Q: What does HSE06@PBE give for a two-dimensional crystal of Sn<sub>2</sub>PtS<sub>6</sub> (C2/m, monoclinic) (number of layers: 2)?
A: The computed direct band gap is 2.546 eV.

Task: estimate the rVV10 result for a two-dimensional crystal of WMo<sub>4</sub>S<sub>4</sub>Se<sub>6</sub> (Cm, monoclinic) (1 ML).
Answer: computed direct band gap 1.494 eV

Q: What does EV93 give for RbCl<sub>2</sub>F(1 1 0) surface (P4/mmm, tetragonal) (11.2 Å thin film)?
A: The computed direct band gap is 2.859 eV.

Task: estimate the DFT-HSE06 result for Ca<sub>2</sub>MoO<sub>5</sub>(1 0 0) surface (C2, monoclinic) (12.9 Å thin film).
Answer: computed direct band gap 4.199 eV

Q: What does DFT-HSE06 give for the (100) surface of Sr3AsBi (Pmmn) (9.6 Å film)?
A: The computed direct band gap is 0.832 eV.

Q: What does DFT-r2SCAN give for BeZnSe<sub>2</sub> (Pmn2<sub>1</sub>, orthorhombic)?
A: The computed direct band gap is 2.913 eV.

Q: What does DFT-PBEsol give for the (001) surface of CoPTe (P213) (5.8 Å film) (remark: doubtful: the gap is so narrow that the bands may be crossed or inverted)?
A: The computed direct band gap is 0.085 eV.

Task: estimate the DFT-HSE06 result for ordered Sn<sub>0.5</sub>Ge<sub>0.25</sub>Si<sub>0.25</sub>(1 0 0) surface (Ama2, orthorhombic) (slab thickness 8.5 Å, H-passivated).
Answer: computed direct band gap 1.593 eV

Q: What does DFT-HSE06 give for a two-dimensional crystal of PtSnMoS<sub>6</sub> (P312, trigonal) (number of layers: 3)?
A: The computed direct band gap is 0.392 eV.

Q: What does HSE06+D3 give for a two-dimensional crystal of Nb<sub>2</sub>W<sub>2</sub>O<sub>11</sub> (R-3m, rhombohedral) (1 ML)?
A: The computed direct band gap is 3.847 eV.

Task: estimate the SCAN+rVV10 result for a two-dimensional crystal of Hf<sub>4</sub>S<sub>5</sub>SeTe<sub>2</sub> (Pm, monoclinic) (1 ML).
Answer: computed direct band gap 0.294 eV

Q: What does HISS give for the (001) surface of Mg2SiO4 (Fddd) (8.1 Å film)?
A: The computed direct band gap is 5.846 eV.
In the lab, bulk Mg2SiO4 (forsterite, Pnma) shows an optical gap of 7.5 eV (single crystal, onset of absorption, possibly excitonic, band gap may be higher, optical transmission).